With RPBE on rescaled r2SCAN geometries, we obtain for the Mo-Cl pair (Mo on Cu's site and Cl on Cu's site) in Cu (space group Fm-3m) (108-site supercell, 4.56 Å apart, on lattice sites 4.37 Å apart, sharing 2 host neighbours) (remark: the same calculation in r2SCAN missed its lab check on indium's pairs in Cu and Ag) a binding energy (positive if they attract) of 0.108 eV.